At the rev-vdW-DF2 level, the reaction Ru(tmm)(CO)2* → Ru(CO)2* + tmm* on Al/Ru-terminated RuAl(110) (tmm: trimethylenemethane) shows a Ru–C distance in the transition state, breaking bond of 2.38 Å, an abs(ν_imag) at the TS, rigid slab of 89 cm^-1, a total net Bader charge of the adsorbed species in the TS geometry of -1.89 e and a zero-point vibrational energy correction to the forward reaction barrier of -0.01 eV.